Simulation summary

| Compound | Symmetry | System | Method | Remark | Result |
|---|---|---|---|---|---|
| anatase cell of 16 TiO2 units in which neodymium replaces 2 of the titanium atoms and 1 oxygen atom is missing | - | lowest arrangement found, stress-free, space group P1, the ideal anatase cell's axes a ≤ b, single domain at 0 K and fixed strain | r2SCAN+rVV10 with PBEsol's Born charges and ε∞ | this method missed its lab check; the anatase cell is partly reconstructed; functionals give different space groups; the cell is polar, so this may be a frozen ferroelectric's response | orientationally averaged static dielectric constant 42.2; εs along a 62.1; static relative permittivity along the b axis 40.2 |
| monoclinic HfO2 | P21/c | Nb on Hf's site next to Y on Hf's site, charge -1, spin 1/2, about C1 symmetry, nucleus: Hf with 7 O at 2.06 to 2.25 Å, 3.44 Å from the atom with the most spin | hybrid DFT (HSE06) | - | net spin within the atom's Voronoi cell 0.004 electrons; d contribution to the site's PAW-sphere spin magnetisation 0.003 electrons |